Computed values

We ran DFT-r2SCAN on a Ga atom (bonded to 4 O; 3.36 Å from the defect) at an O vacancy holding two H (charge +2; as one H on metal and a hydroxyl; the missing O was bonded to 2 Ga and 1 Zn; nearest metals Ga at 1.8 Å, Zn at 2.0 Å, Ga at 2.7 Å, Zn at 3.1 Å and Zn at 3.6 Å) in a-InGaZnO4 at a low density of 5.24 g/cm³ (remark: not checked against measurements; a learned potential made the glass; without the cell's charged background, about 0.2 eV higher per unit of positive charge; with the core hole its sign may differ) and found that its initial-state Ga 1s core-level shift (CLS) from the mean Ga binding energy in the defect-free film is 0.19 eV and its Ga 1s BE shift (initial state only, same atom, defective minus pristine) is 0.07 eV.